Computed values

* TiBaH4 in No. 166: r²SCAN DOS within ~0.2 eV of E_F 0.477 states/eV per atom
* (11-20)-oriented GaAg2AuLa4 surface in No. 166, slab thickness = 7.9 Å: HSE DOS within ~0.2 eV of E_F 0.757 states/eV per atom
* (110)-oriented Ni2Fe3Mn surface in No. 99, slab thickness = 4.0 Å: GGA-PBEsol DOS within ~0.2 eV of E_F 1.096 states/eV per atom, spin polarization around the Fermi energy -68.40 %, maximum site-projected spin moment 3.498 Bohr magnetons
* (001)-oriented Al8Ir2W surface in No. 71, slab thickness = 16.5 Å: TM DOS within ~0.2 eV of E_F 0.361 states/eV per atom
* (110)-oriented NiPt3Fe4 surface in No. 123, slab thickness = 5.6 Å: DFT-LDA DOS within ~0.2 eV of E_F 1.017 states/eV per atom, spin polarization around the Fermi energy -54.59 %, maximum site-projected spin moment 3.185 Bohr magnetons
* (001)-oriented InAgSr3 surface in No. 63, slab thickness = 8.5 Å: HSE DOS within ~0.2 eV of E_F 0.733 states/eV per atom
* Ca2Rh6B in Fm-3m, (111) surface, 14.0 Å film: HSE DOS within ~0.2 eV of E_F 0.477 states/eV per atom
* (100)-oriented Ni3Ge surface in No. 139, slab thickness = 7.2 Å: HISS DOS within ~0.2 eV of E_F 0.444 states/eV per atom
* AgAuCuSn in P3m1, (11-20) surface, 8.4 Å film: GGA-PBEsol (remark: doubtful) DOS within ~0.2 eV of E_F 0.333 states/eV per atom
* (100)-oriented WTaO4 surface in No. 31, slab thickness = 8.3 Å: DFT-LDA DOS within ~0.2 eV of E_F 0.248 states/eV per atom
* (110)-oriented Ir2MnHf surface in No. 225, slab thickness = 6.7 Å: GGA-PBEsol DOS within ~0.2 eV of E_F 0.813 states/eV per atom, spin polarization around the Fermi energy 30.45 %, maximum site-projected spin moment 3.874 Bohr magnetons
* Al2Cu2Ag3 in No. 160: HLE17 DOS within ~0.2 eV of E_F 0.287 states/eV per atom
* (100)-oriented NiZrSi surface in No. 44, slab thickness = 7.8 Å: r²SCAN DOS within ~0.2 eV of E_F 0.733 states/eV per atom
* (010)-oriented Al5Fe6Mn surface in No. 65, slab thickness = 6.0 Å: GGA-PBEsol DOS within ~0.2 eV of E_F 1.182 states/eV per atom, spin polarization around the Fermi energy -45.72 %, maximum site-projected spin moment 1.849 Bohr magnetons
* (010)-oriented MoVAs4 surface in No. 8, slab thickness = 9.8 Å: HSE DOS within ~0.2 eV of E_F 0.239 states/eV per atom
* Ca4Zn3In in I4/mmm: DFT-LDA DOS within ~0.2 eV of E_F 0.587 states/eV per atom